Calculated properties

DFT (PBEsol) predicts that Mn$_2$FeAl$_3$ in P4/mmm ((001)-plane biaxial strain: +1%) has an a of 2.872 Å, a c lattice constant of 8.917 Å, a crystal density of 5.567 g/cm^3, a mean NN distance of 2.494 Å, a minimum first-shell distance around Al of 2.444 Å and a maximum distance from Al to its first-shell neighbors of 3.100 Å.

r2SCAN+D3(BJ) gives C$_9$H$_5$N in P$\bar{1}$ ((001)-plane biaxial strain: +0.75%) an a of 3.786 Å, a unit-cell edge length b of 8.861 Å, a c lattice constant of 10.16 Å, a crystal density of 1.286 g/cm^3, a mean NN distance of 1.148 Å and a minimum first-shell distance around H of 1.081 Å.